DFT results

β-La2WO6 (P212121) by r2SCAN meta-GGA → modulus of elasticity in shear 47 GPa, Young modulus 126 GPa
Zr10Ga3Sb3 (P-62m) by r2SCAN+rVV10 → ΔE_f -0.74 eV/atom
Nb36OsSi23 (Pmm2) by r2SCAN meta-GGA → modulus of elasticity in shear 119 GPa, Young modulus 299 GPa
Cd3Pd5 (221) (Cmmm, #65) by r2SCAN meta-GGA → r²SCAN adsorption energy of H -0.60 eV, r²SCAN adsorption energy of S -1.371 eV, difference in adsorption energies (H minus S) at the r²SCAN level 0.77 eV
ZrGe3 (Cmcm) by r2SCAN+rVV10 → bulk modulus B 111 GPa
NiAl31Bi16P16 (C2) by r2SCAN+rVV10 → modulus of elasticity in shear 33 GPa, Young modulus 84 GPa
Cu12Nb3SbTe16 (I-43m, #217) by HSEsol → theoretical E_g 0.53 eV
CoCu2O4 (Fd-3m, #227) by r2SCAN+U → maximum on-site magnetic moment 2.28 μB, magnetization 0.17 T, absolute spin polarisation at the Fermi level 12 %, magnetic energy difference ΔE = E_other − E_FM (lowest-energy other order) -107 meV per magnetic atom
double perovskite Ba2HoO6Sb by r2SCAN+rVV10 → mass per unit volume 7.41 g/cm3, E_hull (compound itself excluded from the hull) -127 meV per atom
calcium nickel nitride (CaNiN) (P4_2/mmc, #131) by r2SCAN meta-GGA → ΔE_f -0.76 eV/atom
Cd5Se4Te (11-20) (P3m1, #156) by r2SCAN+rVV10 → surface energy per unit area 0.39 J/m2
BaCu2Se2 (Pnma), (110) surface by r2SCAN meta-GGA → surface energy per unit area 0.55 J/m2
Al35As36Si (P-3m1, #164) by r2SCAN meta-GGA → bulk modulus B 93 GPa
orthorhombic neodymium manganite by r2SCAN meta-GGA → ΔE_f -2.98 eV/atom
Cd2MgSe3 (100) (Cmc2_1, #36) by the study of adsorption in HSE06 (starting from r2SCAN+rVV10's structures) → HSE06 ΔE_ads(S) 1.03 eV
Ba2INaO6 (Fm-3m, #225) by r2SCAN meta-GGA → volume per atom 14.5 Å^3/atom
cryolite-type sodium hexafluoroyttrate (P2_1/c, #14) by a learned potential, on slabs that it relaxed and DFT didn't → average surface energy of the equilibrium crystal shape from slabs relaxed with a machine-learned potential rather than DFT 0.44 J/m2, area fraction of the dominant facet family in the Wulff shape (MLIP-relaxed slabs, no DFT relaxation) 21 %, equilibrium crystal shape (ECS) flatness (slabs relaxed by ML potential, not DFT) 1.06, Wulff shape elongation (MLIP-relaxed slabs, no DFT relaxation) 1.098, Wulff shape sphericity (MLIP-relaxed slabs, no DFT relaxation) 0.95
Ba2P2Zn (Ibam, #72), start: r²SCAN by G₀W₀@r2SCAN → minimum over k of E_c(k) − E_v(k) in r2SCAN-based G0W0 1.54 eV, offset of the smallest direct gap above the band gap in G0W0 starting from r2SCAN 0.18 eV
HgMgS4Zn2 (I-42m, #121) by an optimally tuned hybrid with spin-orbit coupling → theoretical E_g 3.19 eV
AgGaSTe (Cc, #9), iron dopant on a gallium site by r2SCAN+rVV10, against HSE06's band edges → acceptor ionization energy 0.87 eV, distance of the deepest charge transition level from the closer band edge 0.76 eV
CdNSc2 (P6_3/mmc, #194) by r2SCAN meta-GGA → total magnetic moment per atom 0.00 μ_B/atom
La2CdO4 (Fd-3m) by HSE06 hybrid DFT → total magnetic moment per atom 0.00 μ_B/atom
epsilon-Al8Fe5 (110) by r2SCAN meta-GGA → r²SCAN adsorption energy of O -1.895 eV
BeCd4Te5 (210) (I-4, #82) by the study of adsorption in HSE06+D4 (starting from r2SCAN+rVV10's structures) → ΔE_H* (HSE06+D4) 1.43 eV
BeCo5Fe2 (010) (Pbam, #55) by r2SCAN meta-GGA → surface energy per unit area 2.28 J/m2
GaGeLi (P6_3mc, #186) by r2SCAN+rVV10 → bulk modulus B 63 GPa
Cd7Te8Zn (F-43m, #216), magnesium interstitial by r2SCAN+rVV10 → net cell magnetic moment change ΔM for one added Mg atom 0.00 μB
Ba2CuS3 (001) (Pnma, #62) by r2SCAN meta-GGA → surface energy per unit area 0.52 J/m2
CoAs (P63/mmc) by r2SCAN meta-GGA → total magnetic moment per atom 0.00 μ_B/atom
cesium carbonate (Cs2CO3) (P2_1/c, #14) by r2SCAN+rVV10 → modulus of elasticity in shear 10 GPa, Young modulus 28 GPa
orthorhombic MgSiN2 (Pna21) by HSE06 hybrid DFT → volume per atom 10.6 Å^3/atom
Ga2InN3 (Cmc2_1, #36) by HSE06 with spin-orbit coupling where it matters, at 300 K → HSE06 electron DOS mass 0.17 m_e